DFT results

Compound	Space group	Theory	Modulus of rigidity (G) [GPa]	Young's modulus E [GPa]	ν	Density [g/cm3]	Bulk modulus B [GPa]	Universal anisotropy index (5G_V/G<sub>R</sub> + K<sub>V</sub>/K<sub>R</sub> − 6)
BaPd<sub>2</sub>Zn<sub>3</sub>	Cmcm	r2SCAN	24.1	65.5	0.36	7.59	74.6	0.73
Mg4ZnSe5	R3m	r2SCAN+rVV10	18.7	50.2	0.34	3.66	53.5	1.2
FeCo<sub>10</sub>B<sub>3</sub>	Fm-3m	r2SCAN	84.9	226	0.33	8.13	224	0.65
Sr<sub>3</sub>N<sub>2</sub>	Ia-3	r2SCAN	23.7	62.1	0.31	4.20	54.8	0.03